Simulation summary

Within DFT-PBE, BaMo2As2 (barium molybdenum arsenide) (space group I4/mmm) is found to have a mean atomic volume of 22.4 Å^3/atom.
Within MACE-MPA-0 (machine-learned potential), GeSb2Se2Te2 (space group R-3m) (pressure: 3 GPa) is found to have a mean atomic volume of 25.7 Å^3/atom.